| formula | space group | functional | effective density of states at the valence band edge at 300 K [cm^-3] | spacing between the uppermost valence band and the next one of like spin [eV] | splitting between the highest spin-up and highest spin-down valence states [eV] |
|---|---|---|---|---|---|
| Tl2Ag2NpS4 | C2/m | r2SCAN meta-GGA | 2.7e+19 | 0.17 | 0.26 |